First-principles data

Crystal  Symmetry  Functional  Lowest ω_opt(Γ) (< 0 if imaginary) [1/cm]
YPtAg2  I4/mmm  PBEsol  89.57
ZnCd5S2Se4  P31m  PBEsol  37.97